First-principles data

With ωB97M-V/SMD//B3LYP-D4, we obtain for the second intermediate in the aqueous cleavage of the Si-N bond of SiCl(OH)2-NHSiH3 (a cluster model of nitride with leftover Cl) by F⁻ with NH4⁺ (3 further explicit waters, etchant at 1 mol/L, its parts already together, associative path; at this point: adduct) a Wiberg bond index of the Si–N bond to the leaving group of 0.45, a partial charge on the central Si from IAO population analysis of 1.79 e, an IAO charge on the leaving N of -0.94 e and a WBI of the newly formed Si–F bond of 0.58. With ωB97M-V/SMD//B3LYP-D4, we obtain for the first intermediate in the aqueous cleavage of the Si-N bond of Si(CH3)(NH2)2-NHSiH3 (a cluster model of SiCN) by two HF (3 further explicit waters, etchant at 1 mol/L, its parts already together, associative path; at this point: adduct) a Wiberg bond index of the Si–N bond to the leaving group of 0.73, a partial charge on the central Si from IAO population analysis of 1.71 e, an IAO charge on the leaving N of -1.16 e and a WBI of the newly formed Si–F bond of 0.47.